Calculated properties

Within transition-state theory on ωB97M-V//PBE0-D3(BJ), the gas-phase reaction ReF6 + NH3 → ReF5(NH2) + HF (remark: not checked against measurements; spin-orbit coupling is treated only roughly; the barrier from the reactants' complex may be much higher) is found to have a log10(k_obs/s⁻¹) under pseudo-first-order conditions, 100 Pa co-reactant, 200 °C of -5.1, a log10(k_obs/s⁻¹) under pseudo-first-order conditions, 100 Pa co-reactant, 300 °C of -3.8 and a log10(k_obs/s⁻¹) under pseudo-first-order conditions, 100 Pa co-reactant, 400 °C of -2.9. the gas-phase reaction B(OiPr)3 + H2S → B(OiPr)2(SH) + iPrOH was studied in transition-state theory on ωB97M-V//PBE0-D3(BJ) (remark: not checked against measurements; the barrier from the reactants' complex may be much higher), where its log10(k_obs/s⁻¹) under pseudo-first-order conditions, 100 Pa co-reactant, 200 °C equals -10.7, its log10(k_obs/s⁻¹) under pseudo-first-order conditions, 100 Pa co-reactant, 300 °C equals -8.4 and its log10(k_obs/s⁻¹) under pseudo-first-order conditions, 100 Pa co-reactant, 400 °C equals -6.8. Within transition-state theory on ωB97M(2)//PBE0-D3(BJ), the gas-phase reaction Mo(NtBu)2(NMe2)2 + H2O → Mo(NtBu)2(NMe2)(OH) + HNMe2 (remark: not checked against measurements; the barrier from the reactants' complex may be much higher) is found to have a log10(k_obs/s⁻¹) under pseudo-first-order conditions, 100 Pa co-reactant, 200 °C of 0.3, a log10(k_obs/s⁻¹) under pseudo-first-order conditions, 100 Pa co-reactant, 300 °C of 0.6 and a log10(k_obs/s⁻¹) under pseudo-first-order conditions, 100 Pa co-reactant, 400 °C of 0.8. Within transition-state theory on PBE0-D3(BJ), the gas-phase reaction TaMe5 + H2O → TaMe4(OH) + CH4 (remark: not checked against measurements; the barrier from the reactants' complex may be much higher) is found to have a log10(k_obs/s⁻¹) under pseudo-first-order conditions, 100 Pa co-reactant, 200 °C of 1.1, a log10(k_obs/s⁻¹) under pseudo-first-order conditions, 100 Pa co-reactant, 300 °C of 1.3 and a log10(k_obs/s⁻¹) under pseudo-first-order conditions, 100 Pa co-reactant, 400 °C of 1.5. the gas-phase reaction WBr6 + H2 → WHBr5 + HBr was studied in transition-state theory on PBE0-D3(BJ)//ωB97M-V (remark: not checked against measurements), where its log10(k_obs/s⁻¹) under pseudo-first-order conditions, 100 Pa co-reactant, 200 °C equals -5.5, its log10(k_obs/s⁻¹) under pseudo-first-order conditions, 100 Pa co-reactant, 300 °C equals -3.8 and its log10(k_obs/s⁻¹) under pseudo-first-order conditions, 100 Pa co-reactant, 400 °C equals -2.6. the gas-phase reaction BMe3 + H2O → BMe2(OH) + CH4 was studied in transition-state theory on ωB97M(2)//PBE0-D3(BJ) (remark: not checked against measurements; the barrier from the reactants' complex may be much higher), where its log10(k_obs/s⁻¹) under pseudo-first-order conditions, 100 Pa co-reactant, 200 °C equals -8.3, its log10(k_obs/s⁻¹) under pseudo-first-order conditions, 100 Pa co-reactant, 300 °C equals -6.4 and its log10(k_obs/s⁻¹) under pseudo-first-order conditions, 100 Pa co-reactant, 400 °C equals -5.1. Within transition-state theory on r²SCAN-D4//PBE0-D3(BJ), the gas-phase reaction AsF3 + H2O → AsF2(OH) + HF (remark: not checked against measurements; the barrier from the reactants' complex may be much higher) is found to have a log10(k_obs/s⁻¹) under pseudo-first-order conditions, 100 Pa co-reactant, 200 °C of -4.2, a log10(k_obs/s⁻¹) under pseudo-first-order conditions, 100 Pa co-reactant, 300 °C of -3.0 and a log10(k_obs/s⁻¹) under pseudo-first-order conditions, 100 Pa co-reactant, 400 °C of -2.1. Within transition-state theory on r²SCAN-D4//ωB97M-V, the gas-phase reaction Sc(iPr-amd)3 + H2O → Sc(OH)(iPr-amd)2 + HiPr-amd (iPr-amd: N,N'-diisopropylacetamidinato) (remark: not checked against measurements; the saddle lies below the separated products; the reactants first form a complex; the barrier from the reactants' complex may be much higher) is found to have a log10(k_obs/s⁻¹) under pseudo-first-order conditions, 100 Pa co-reactant, 200 °C of 3.3, a log10(k_obs/s⁻¹) under pseudo-first-order conditions, 100 Pa co-reactant, 300 °C of 3.0 and a log10(k_obs/s⁻¹) under pseudo-first-order conditions, 100 Pa co-reactant, 400 °C of 2.7. Within transition-state theory on CCSD(T)//PBE0-D3(BJ), the gas-phase reaction SiHMe3 + NH3 → SiHMe2(NH2) + CH4 (remark: not checked against measurements; the barrier from the reactants' complex may be much higher) is found to have a log10(k_obs/s⁻¹) under pseudo-first-order conditions, 100 Pa co-reactant, 200 °C of -20.9, a log10(k_obs/s⁻¹) under pseudo-first-order conditions, 100 Pa co-reactant, 300 °C of -16.8 and a log10(k_obs/s⁻¹) under pseudo-first-order conditions, 100 Pa co-reactant, 400 °C of -13.9. the gas-phase reaction Si(nPr)Cl3 + H2O → SiCl3(OH) + C3H8 was studied in transition-state theory on r²SCAN-D4//PBE0-D3(BJ) (remark: not checked against measurements; the barrier from the reactants' complex may be much higher), where its log10(k_obs/s⁻¹) under pseudo-first-order conditions, 100 Pa co-reactant, 200 °C equals -17.3, its log10(k_obs/s⁻¹) under pseudo-first-order conditions, 100 Pa co-reactant, 300 °C equals -13.9 and its log10(k_obs/s⁻¹) under pseudo-first-order conditions, 100 Pa co-reactant, 400 °C equals -11.5. Within transition-state theory on r²SCAN-D4//PBE0-D3(BJ), the gas-phase reaction B(NEtMe)3 + NH3 → B(NH2)(NEtMe)2 + HNEtMe (remark: not checked against measurements; the barrier from the reactants' complex may be much higher) is found to have a log10(k_obs/s⁻¹) under pseudo-first-order conditions, 100 Pa co-reactant, 200 °C of -10.3, a log10(k_obs/s⁻¹) under pseudo-first-order conditions, 100 Pa co-reactant, 300 °C of -8.1 and a log10(k_obs/s⁻¹) under pseudo-first-order conditions, 100 Pa co-reactant, 400 °C of -6.5. Within transition-state theory on ωB97M(2)//PBE0-D3(BJ), the gas-phase reaction Sr(dmap)2 + H2O → Sr(OH)(dmap) + Hdmap (dmap: 1-dimethylamino-2-propoxo) (remark: not checked against measurements; the saddle lies below the separated products; the reactants first form a complex; the barrier from the reactants' complex may be much higher) is found to have a log10(k_obs/s⁻¹) under pseudo-first-order conditions, 100 Pa co-reactant, 200 °C of 5.0, a log10(k_obs/s⁻¹) under pseudo-first-order conditions, 100 Pa co-reactant, 300 °C of 5.9 and a log10(k_obs/s⁻¹) under pseudo-first-order conditions, 100 Pa co-reactant, 400 °C of 6.5. Within transition-state theory on PBE0-D3(BJ), the gas-phase reaction Rh(allyl)(C2H4)2 + NH3 → Rh(NH2)(C2H4)2 + propene (remark: not checked against measurements; the saddle lies below the separated products; the barrier from the reactants' complex may be much higher) is found to have a log10(k_obs/s⁻¹) under pseudo-first-order conditions, 100 Pa co-reactant, 200 °C of -6.6, a log10(k_obs/s⁻¹) under pseudo-first-order conditions, 100 Pa co-reactant, 300 °C of -5.1 and a log10(k_obs/s⁻¹) under pseudo-first-order conditions, 100 Pa co-reactant, 400 °C of -4.0. Within transition-state theory on r²SCAN-D4//PBE0-D3(BJ), the gas-phase reaction HfCp(NMe2)3 + HF → HfF(NMe2)3 + CpH (remark: not checked against measurements; the barrier from the reactants' complex may be much higher) is found to have a log10(k_obs/s⁻¹) under pseudo-first-order conditions, 100 Pa co-reactant, 200 °C of 0.9, a log10(k_obs/s⁻¹) under pseudo-first-order conditions, 100 Pa co-reactant, 300 °C of 1.2 and a log10(k_obs/s⁻¹) under pseudo-first-order conditions, 100 Pa co-reactant, 400 °C of 1.4. Within transition-state theory on PBE0-D3(BJ), the gas-phase reaction BH3 + NH3 → BH2(NH2) + H2 (remark: not checked against measurements; the barrier from the reactants' complex may be much higher) is found to have a log10(k_obs/s⁻¹) under pseudo-first-order conditions, 100 Pa co-reactant, 200 °C of 2.2, a log10(k_obs/s⁻¹) under pseudo-first-order conditions, 100 Pa co-reactant, 300 °C of 2.4 and a log10(k_obs/s⁻¹) under pseudo-first-order conditions, 100 Pa co-reactant, 400 °C of 2.5. Within transition-state theory on ωB97M-V//PBE0-D3(BJ), the gas-phase reaction PMe3 + HF → PMe2F + CH4 (remark: not checked against measurements; the barrier from the reactants' complex may be much higher) is found to have a log10(k_obs/s⁻¹) under pseudo-first-order conditions, 100 Pa co-reactant, 200 °C of -23.2, a log10(k_obs/s⁻¹) under pseudo-first-order conditions, 100 Pa co-reactant, 300 °C of -18.6 and a log10(k_obs/s⁻¹) under pseudo-first-order conditions, 100 Pa co-reactant, 400 °C of -15.3.